Simulation summary

crystal	case	method	remark	Ea(molecular desorption, 400 °C) in the Arrhenius rate law [eV]	log10 k_des (k_des in s⁻¹) for desorption of the intact molecule at 250 °C	log10 k_des (k_des in s⁻¹) for desorption of the intact molecule at 400 °C	log10 k_des (k_des in s⁻¹) for desorption of the intact molecule at 550 °C
amorphous HfO2 surface with 6.7 F atoms per nm²	MoO2Cl2 adsorbed on a full inhibitor layer of (dimethylamino)trimethylsilane (bound by SiMe3(NMe2) + F* → C2H6N* + SiC3H9F; 2.5 per nm²), cell footprint 1.19 nm²	transition-state theory on HSE06-D3(BJ)//r²SCAN+rVV10	not checked against measurements; one patch of a glass that a learned potential made; the slab has a lower form; with estimated vibrations	1.30	5.5	8.3	10.0